Simulation summary

Task: estimate the r2SCAN on HSE06 geometries result for Ga-site Ni in hexagonal GaN (charge 0, spin 3/2, about C3v symmetry, nucleus: N with 1 Ni at 1.95 Å and 3 Ga at 1.95 Å, 1.95 Å from the atom with the most spin, mean of 4 alike) (remark: in a test radical the isotropic part was over 25% off the all-electron value).
Answer: isotropic ¹⁴N hfcc 11.8 MHz and b(¹⁴N) in A∥ = a + 2b 2.73 MHz

Q: What does r2SCAN on HSE06 geometries give for Al on Si's site next to interstitial H in β-Si3N4 (space group P63/m) (charge -1, spin 1/2, about Cs symmetry, nucleus: N with 2 Si at 1.70 Å and 1 Al at 1.84 Å, 2.37 Å from the atom with the most spin) (remark: this charge is never the stable one; in a test radical the isotropic part was over 25% off the all-electron value)?
A: The isotropic ¹⁴N hfcc is 10.6 MHz and the b(¹⁴N) in A∥ = a + 2b is 4.23 MHz.

Q: What does HSE give for As on N's site in wurtzite AlN (space group P63mc) (charge +2, spin 1, about Cs symmetry, nucleus: N with 4 Al at 1.86 to 1.92 Å, 3.01 Å from the atom with the most spin, mean of 2 alike)?
A: The isotropic ¹⁴N hfcc is 5.67 MHz, the b(¹⁴N) in A∥ = a + 2b is 2.91 MHz, the ¹⁴N quadrupole coupling constant e²qQ/h is -0.41 MHz, the η$_{EFG}$ is 0.77, the spin-up minus spin-down electron count in the atom's Voronoi cell is 0.107 electrons and the s-orbital spin population in the atom's PAW sphere is 0.005 electrons.